wurtzite AlN [P63mc], Cr on Al's site, charge +1, spin 1, about C3v symmetry, nucleus: Al with 4 N at 1.88 to 1.93 Å, 3.13 Å from the atom with the most spin, mean of 6 alike; DD-PBE0 on HSE06 geometries; aluminum-27 nuclear quadrupole coupling eQV_zz/h: 4.12 MHz; ∫(ρ↑ − ρ↓) dV over the atom's Voronoi cell: 0.005 electrons
α-Al$_{2}$O$_{3}$ [R-3c], C atom occupying an Al lattice site complexed with a Si atom occupying an Al lattice site (C$_{Al}$–Si$_{Al}$), charge -1, spin 1/2, about C1 symmetry, nucleus: Al with 6 O at 1.81 to 2.07 Å, 2.82 Å from the atom with the most spin; r2SCAN on HSE06 geometries; aluminum-27 nuclear quadrupole coupling eQV_zz/h: 2.54 MHz; ∫(ρ↑ − ρ↓) dV over the atom's Voronoi cell: 0.007 electrons